First-principles data

Si3Ge (P-4m2) with Tl on 1.04% of the Si sites (3.8×10²⁰ cm⁻³), ordered alloy, periodic array of neutral dopants, site beside 2 Si and 2 Ge, at the undoped r2SCAN lattice, site symmetry mm2, no spin-orbit coupling | LAK on r2SCAN geometries (remark: not checked against measurements; another form is close in energy, and other methods may prefer it; its carriers are neither clearly free nor bound) | separation above the conduction band edge of the valley at 0.33 of the way from Γ to Z, undoped host 0.156 eV | doping-induced change in the energy of the conduction valley at 0.33 of the way along Γ→Z relative to the CBM 0.002 eV
Si3Ge (P-4m2) with Sn on 0.521% of the Si sites (1.9×10²⁰ cm⁻³), ordered alloy, periodic array of neutral dopants, site beside 2 Si and 2 Ge, at the undoped r2SCAN lattice, site symmetry mm2, no spin-orbit coupling | r²SCAN (remark: not checked against measurements; another form is close in energy, and other methods may prefer it) | separation above the conduction band edge of the valley at 0.33 of the way from Γ to Z, undoped host 0.189 eV | doping-induced change in the energy of the conduction valley at 0.33 of the way along Γ→Z relative to the CBM 0.001 eV
thallium-doped Si3Ge (P-4m2) containing 7.5×10²⁰ cm⁻³ of substitutional Tl_Si (2.08% of that sublattice), ordered alloy, periodic array of neutral dopants, site beside 2 Si and 2 Ge, at the undoped r2SCAN lattice, site symmetry mm2, no spin-orbit coupling | LAK on r2SCAN geometries (remark: not checked against measurements; another form is close in energy, and other methods may prefer it) | separation above the conduction band edge of the valley at 0.33 of the way from Γ to Z, undoped host 0.156 eV | doping-induced change in the energy of the conduction valley at 0.33 of the way along Γ→Z relative to the CBM 0.003 eV
Si3Ge (P-4m2) with Te on 1.56% of the Ge sites (1.9×10²⁰ cm⁻³), ordered alloy, periodic array of neutral dopants, at the undoped r2SCAN lattice, no spin-orbit coupling | TASK on r2SCAN geometries (remark: not checked against measurements; its carriers are neither clearly free nor bound) | separation above the conduction band edge of the valley at 0.33 of the way from Γ to Z, undoped host 0.254 eV